Simulation summary

InAl3AsSb3 (Pm), neutral As-on-Sb antisite (next to 4 Al), 32-atom cell, from the pure elements / HSE06 (remark: doubtful: it includes the strain energy of another functional's geometry) / formation energy E$_{f}$: -0.3 eV
In7P6Sb (P1), neutral P vacancy (site 1 of 6), 28-atom cell, from the pure elements / MACE-MPA-0 (machine-learned potential) / formation energy E$_{f}$: 2.0 eV
AuCu$_{6}$Sn$_{5}$ (P$\bar{6}$m2), neutral Sn self-interstitial ($\mathrm{Sn_{i}}$), 36-atom cell, chemical potentials of the pure elements / BEEF-vdW (remark: doubtful: it includes the strain energy of another functional's geometry) / formation energy E$_{f}$: 0.7 eV
Cd$_{7}$STe$_{6}$ (R3m), neutral Te vacancy ($\mathrm{V_{Te}}$) (site 6 of 6), 42-atom cell, chemical potentials of the pure elements / r²SCAN / formation energy E$_{f}$: 2.7 eV